Calculations on O(C) in Hf₃CN₂ (space group P3̄m1) (1 out of 4) with PBE yield a cell parameter a of 3.235 Å, a c of 7.883 Å, an average nearest-neighbor distance at the 6-coordinate dopant site of 2.343 Å and an atomic volume change ΔΩ/Ω0 of -0.608 %.